{"formula": "monoclinic ZrO2", "sg": "P21/c", "case": "Nb on Zr's site next to interstitial F, charge -2, spin 1, about C1 symmetry, nucleus: Zr with 7 O at 2.08 to 2.25 Å, 3.51 Å from the atom with the most spin", "xc": "r²SCAN on HSE06 geometries", "remark": "hardly checked against measurements for such a metal; the isotropic part is numerically unsure by about 3 MHz; the isotropic part lacks core polarization; in a test radical the isotropic part was over 25% off the all-electron value", "isotropic component of the ⁹¹Zr hyperfine tensor [MHz]": -3.10}
{"formula": "HfZrO4", "sg": "Pc, No. 7", "case": "Y–Y defect pair (YZr–YZr), polar orthorhombic phase, Hf and Zr in alternate (001) planes, charge -1, spin 1/2, about C1 symmetry, nucleus: Zr with 7 O at 1.98 to 2.27 Å, 3.09 Å from the atom with the most spin", "xc": "DD-PBE0 on HSE06 geometries", "remark": "this charge is never the stable one; the isotropic part is numerically unsure by about 3 MHz; the isotropic part lacks core polarization", "isotropic component of the ⁹¹Zr hyperfine tensor [MHz]": 2.45}
{"formula": "zircon (ZrSiO4)", "case": "F replacing O (FO), charge 0, spin 1/2, about Cs symmetry, nucleus: Zr with 7 O at 2.06 to 2.28 Å and 1 F at 2.28 Å, 3.91 Å from the atom with the most spin", "xc": "DD-PBE0 on HSE06 geometries", "remark": "hardly checked against measurements for such a metal; this charge is never the stable one; much of the isotropic part may be the PAW potential's error; the isotropic part is numerically unsure by about 3 MHz; the orbital term is left out, and may be large; the isotropic part lacks core polarization", "isotropic component of the ⁹¹Zr hyperfine tensor [MHz]": 7.50}